Calculations on TlCrP₂O₇ in P2₁/c (T = 300 K) with r²SCAN+U yield an a-axis lattice thermal conductivity of 1.3 W/(m·K), a lattice contribution to the b-axis thermal conductivity of 1.4 W/(m·K) and a lattice part of the thermal conductivity along c of 1.6 W/(m·K). Calculations on SrSiO₃ in P2₁2₁2₁ with DFT (r2SCAN) yield a high-frequency dielectric constant of 2.75, an ionic dielectric constant ε_ion of 7.17, an index of refraction of 1.66, a birefringence of 0.008, a sub-bandgap reflectance of 0.061 and a high-frequency polarizability α∞ of 6.24 Å³ per formula unit. As measured, SrSiO3 (monoclinic) has a refractive index of 1.637 (at 589 nm, larger of two listed indices). With DFT (r2SCAN), we obtain for YCuIn in P-62m a mean vibrational wavenumber of the Y sublattice of 131 cm⁻¹, a mean vibrational wavenumber of the Cu sublattice of 132 cm⁻¹ and a mean vibrational wavenumber of the In sublattice of 112 cm⁻¹. With HSE06 + SOC, we obtain for p-type transport in rock-salt CdS in Fm-3m a thermoelectric power (TEP) at 300 K with doping of 1e+18 per cubic centimetre of 743 μV/K, a thermoelectric power (TEP) at 300 K with doping of 1e+19 per cubic centimetre of 545 μV/K, a thermoelectric power (TEP) at 300 K with doping of 1e+20 per cubic centimetre of 347 μV/K and a thermoelectric power (TEP) at 300 K with doping of 1e+21 per cubic centimetre of 150 μV/K.